the gas-phase addition MoOF4 + HI → Mo(OH)F4I | ωB97X-D3(BJ) | 298 K reaction entropy at 1 bar: -129.1 J/(mol K) | zero-point vibrational energy contribution to the heat of reaction: 13.6 kJ/mol
gas-phase reaction SiCl3(CH2CH2CH3) + Si(O)(OSiH3)2 → SiCl(OSiH3)2(OSiCl2(CH2CH2CH3)), second reactant: a molecular model of a silanone, which is an Si=O; surface modeled: silica | ωB97X-D3(BJ) | 298 K reaction entropy at 1 bar: -192.6 J/(mol K) | zero-point vibrational energy contribution to the heat of reaction: 8.0 kJ/mol
the gas-phase silylation TiCl4 + Si2Cl6 → Ti(SiCl3)Cl3 + SiCl4 | ωB97X-D3(BJ) | 298 K reaction entropy at 1 bar: 5.1 J/(mol K) | zero-point vibrational energy contribution to the heat of reaction: -0.6 kJ/mol
the gas-phase reaction Al(CH3CH(CH3)O)(CH3)2 + Si(OH)(OSiH3)3 → Al(OSi(OSiH3)3)(CH3CH(CH3)O)(CH3) + CH4, second reactant: a molecular model of a lone silanol; surface modeled: silica | ωB97X-D3(BJ) (remark: the new group bends back onto the metal, which a surface may not allow) | 298 K reaction entropy at 1 bar: -119.3 J/(mol K) | zero-point vibrational energy contribution to the heat of reaction: 7.7 kJ/mol
gas-phase reaction MoOCl4 + Si(NH2)(OSiH3)3 → MoO(NHSi(OSiH3)3)Cl3 + HCl, second reactant: a molecular model of an amino group on oxide; surface modeled: silicon oxynitride | ωB97X-D3(BJ) (remark: the new group bends back onto the metal, which a surface may not allow) | 298 K reaction entropy at 1 bar: -75.5 J/(mol K) | zero-point vibrational energy contribution to the heat of reaction: -7.0 kJ/mol
gas-phase silylation MoH2Cp2 + Si2H6 → MoH(SiH3)Cp2 + SiH4 | ωB97X-D3(BJ) | 298 K reaction entropy at 1 bar: -21.5 J/(mol K) | zero-point vibrational energy contribution to the heat of reaction: 1.6 kJ/mol
gas-phase reaction Si(CH3)3(N(CH3)2) + Si(NH2)(OSiH3)3 → Si(CH3)3(NH2) + Si(OSiH3)3(N(CH3)2), second reactant: a molecular model of an amino group on oxide; surface modeled: silicon oxynitride | ωB97X-D3(BJ) | 298 K reaction entropy at 1 bar: -1.1 J/(mol K) | zero-point vibrational energy contribution to the heat of reaction: 0.0 kJ/mol
gas-phase ligand-exchange reaction RhCl(CO)₂ + Si₂H₆ → RhH(CO)₂ + SiH₃SiH₂Cl | ωB97X-D3(BJ) | 298 K reaction entropy at 1 bar: 23.9 J/(mol K) | zero-point vibrational energy contribution to the heat of reaction: -1.7 kJ/mol
the gas-phase ligand exchange MoOCl4 + SiH3N(CH3)2 → MoO(N(CH3)2)Cl3 + SiH3Cl | ωB97X-D3(BJ) | 298 K reaction entropy at 1 bar: -1.2 J/(mol K) | zero-point vibrational energy contribution to the heat of reaction: -0.1 kJ/mol
gas-phase reaction Hf(CH3O)(MeCp)2(CH3) + SiH3NHSiH3 → Hf(N(SiH3)2)(MeCp)2(CH3) + CH3OH, second reactant: a molecular model of an imide bridge; surface modeled: silicon nitride | ωB97X-D3(BJ) | 298 K reaction entropy at 1 bar: -48.9 J/(mol K) | zero-point vibrational energy contribution to the heat of reaction: 5.1 kJ/mol
gas-phase reaction Hf(N(CH3)2)3Cp + HOSiH2OSiH2OH → Hf(OSiH2OSiH2OH)(N(CH3)2)2Cp + HN(CH3)2, second reactant: a molecular model of a pair of neighbouring silanols; surface modeled: silica | ωB97X-D3(BJ) | 298 K reaction entropy at 1 bar: -45.1 J/(mol K) | zero-point vibrational energy contribution to the heat of reaction: 9.1 kJ/mol
the gas-phase reaction Ru(acac)2(CO) + SiH3OH → RuH(OSiH3)(acac)2(CO), second reactant: a molecular model of a lone silanol, in its smallest model; surface modeled: silica; acac: acetylacetonate | ωB97X-D3(BJ) (remark: the product's new H bridges the metal and a ligand's carbon; a species has a lower, rearranged form) | 298 K reaction entropy at 1 bar: -175.8 J/(mol K) | zero-point vibrational energy contribution to the heat of reaction: 0.7 kJ/mol